Crystal, Space group, Theory, Result, experimental value
Li5 Mo7 N18 Si4, "P3m1, No. 156", r²SCAN, volume 9.9 Å³ per atom, -
CaAgMo2O8, C2, r²SCAN+U, energy of formation -1.95 eV per atom, -
hcp cadmium metal, -, r²SCAN, density 8.44 g/cm³; cohesive energy 1.07 eV/atom; states at Fermi level 0.229 per eV per atom, "density 8.64 g/cm³ (distorted hcp), cohesive energy 1.16 eV per atom (sublimation energy)"
Hf9 N24 Ta7, "P-1, No. 2", r²SCAN, net moment 0.00 μB per atom, -